First-principles data

| formula | space group | system | functional | remark | result |
|---|---|---|---|---|---|
| TiSi | Pnma | Ir migration by the vacancy mechanism, on Ti's site, paired with a vacancy of Ti, axes b < c < a, rich limits set by the pure elements or spontaneous vacancies, ignoring other compounds | optB86b-vdW on r2SCAN geometries | the same calculation in r2SCAN missed its lab check; diffusion in real samples may be far faster | activation energy of diffusion with equilibrium vacancies, Ti-rich 5.93 eV; activation energy of diffusion with equilibrium vacancies, Si-rich 4.38 eV |
| dimerized silicon (100)-(2×1) with one Si–H bond per dimer atom | - | reaction Si-H* + InCl3 → Si-InCl2* + HCl (ligand exchange on a hydrogen-ended surface), computational cell spanning 1.18 nm^2 | rev-vdW-DF2//r2SCAN+rVV10 | not checked against measurements | adsorption energy prior to reaction (negative values indicate binding) -0.69 eV |
| bimolecular gas-phase abstraction step NH₂ + RhH(CO)₄ → NH₃ + Rh(CO)₄ | - | - | transition-state theory with Eckart tunneling on r2SCAN-D4//ωB97X-D3(BJ) | not checked against measurements; overstated, as the saddle lies below the reactants | log₁₀ of the second-order rate constant (cm³ molecule⁻¹ s⁻¹) in the infinite-pressure limit at 100 °C -11.5; log₁₀ of the second-order rate constant (cm³ molecule⁻¹ s⁻¹) in the infinite-pressure limit at 200 °C -11.7; log₁₀ of the second-order rate constant (cm³ molecule⁻¹ s⁻¹) in the infinite-pressure limit at 300 °C -11.8; log₁₀ of the second-order rate constant (cm³ molecule⁻¹ s⁻¹) in the infinite-pressure limit at 400 °C -11.8 |
| InAlP2 | P-4m2 | interstitial Co | r2SCAN with HSE06 band edges | a lower state may be missing | zero-phonon line for hole capture in charge state 0 1.53 eV; E_rel (h⁺ capture at q = 0) 0.23 eV; average phonon energy for hole capture in charge state 0 31 meV; lower-bound Huang-Rhys factor for capture of a hole by the defect with charge 0 7.4; classical hole capture barrier (q = 0) 1.87 eV; PL band width W(300 K) for hole capture by the 0 state 0.27 eV |
| CH2C(CH2)NC(CH2)N adsorbed on Ni/Si-terminated NiSi(010) (axes b < a < c) | - | - | rev-vdW-DF2 | the surface itself rearranges | shortest adsorbate-to-substrate C–Ni bond distance 2.07 Å; shortest adsorbate-to-substrate C–Si bond distance 1.89 Å; shortest adsorbate-to-substrate N–Ni bond distance 1.98 Å; shortest adsorbate-to-substrate N–Si bond distance 1.79 Å; length of the longest C-C bond within the adsorbed species 1.50 Å; maximum C-N bond length within the adsorbate 1.39 Å |
| P_In near the Al₂O₃/In-terminated InP(001) interface | - | site 0.4 Å inside InP from interface 1, where the upper (001) face of InP, terminated by cations, meets Al₂O₃, with 3 O and 2 P nearest neighbours | HISS | one site in one model; a metastable level in HSE06; a charge may be bound only by the small cell; the same calculation in HSE06 missed its lab check | (+1/0) charge transition level above the VBM of InP 0.72 eV |
| amorphous In-Ga-Zn oxide (In:Ga:Zn = 2:3:1) | - | O atom (bonded to 1 In and 2 Ga at 1.80 to 2.20 Å), defect-free, quenched sample 8 | r2SCAN meta-GGA | such values missed their lab check; a learned potential made the glass | oxygen-17 quadrupolar coupling C_Q 5.37 MHz; quadrupolar asymmetry 0.51 |
| clean GaAs(001)-β2(2×4) | - | neutral Cd atom on Ga's site, 2.55 nm² cell | HSE06-D3(BJ)//r2SCAN+rVV10 | r2SCAN+rVV10 missed its lab check; a carrier lies partly on the slab's underside; its electronic state is in doubt; may include the trapping of the dopant's carrier | ΔE_seg(6→2, 4-fold site), negative = favourable -0.18 eV; segregation energy from the sixth atomic layer to the second atomic layer (a threefold site), negative if favourable -0.66 eV; E(layer 4) − E(layer 6) -0.53 eV |
| a-HfO₂ with OH coverage of 6.7 nm⁻² | - | Al atom (bonded to 3 N, and to O of the surface) of intact adsorbed Al(NMe2)3, adsorption density 0.84 nm⁻² | r2SCAN ΔSCF on r2SCAN+rVV10 geometries | its lab check passed, but had no case like this; one small patch, and a learned potential made the glass; its calibration, in a metal, may not carry over; at best metastable, as a reacted form is lower | Al 2p3/2 binding energy (referenced to the vacuum level of the adsorbate-free surface, calibrated to one measured line) 78.11 eV |
| monoclinic ZrO₂ | P2₁/c, monoclinic | fluorine–calcium defect pair (F_{O}–Ca_{Zr}), charge 0, spin 1/2, on the O site with 3 Zr at a mean 2.09 Å, about C1 symmetry, nucleus: O with 2 Zr at 2.06 to 2.14 Å, 1 O at 2.13 Å and 1 Ca at 2.36 Å, with the most spin | DD-PBE0 on HSE06 geometries | this charge is never the stable one | Fermi contact hyperfine coupling a_iso of ¹⁷O -43.4 MHz; ¹⁷O dipolar hyperfine coupling T (A∥ = a_iso + 2T) -94.9 MHz; ¹⁷O NQCC -10.4 MHz; N↑ − N↓ in the atom's Voronoi cell 0.601 electrons |
| wurtzite GaN with Be on 25% of the cation sites and Hf on 25% of the cation sites | - | stress-free, one quasi-random Ga24Be12Hf12N48 cell, uniform polarization reversal through the layered hexagonal structure | DFT-LDA | not checked against measurements | ΔE_sw (switching barrier) 211.7 meV per formula unit; ΔE between final and initial polarization states, E_final − E_initial, with dopants kept on their original sites 14.5 meV per formula unit; spontaneous polarization P_s (half the switched charge along c) 110.0 μC cm⁻² |
| substitutional H at the Co site 0.1 Å below the Co/Si-terminated CoSi(100) surface | - | H off-centre in the vacancy, vacancy formation energy included | RPBE on rescaled rev-vdW-DF2 geometries | the same calculation in rev-vdW-DF2 missed its lab check on pure metals; the clean slab may be magnetic | substitutional energy of H in place of Co (H from ½ H₂ gas, Co to FM bulk Co) 0.63 eV |